{"formula": "zirconium gold antimonide (Zr5AuSb3)", "sg": "P6_3/mcm", "xc": "DFT-r2SCAN", "absorption of a small sphere in water (400 to 700 nm) [μm²/μm³]": 16, "absorption of a small sphere in water (700 to 1350 nm) [μm²/μm³]": 5.3}
{"formula": "CrMnFeSi", "sg": "F-43m", "xc": "DFT-r2SCAN", "states at the Fermi level per eV per atom of its element (Cr 3d)": 1.81, "states at the Fermi level per eV per atom of its element (Mn 3d)": 0.53, "states at the Fermi level per eV per atom of its element (Fe 3d)": 1.04, "states at the Fermi level per eV per atom of its element (Si 3p)": 0.10}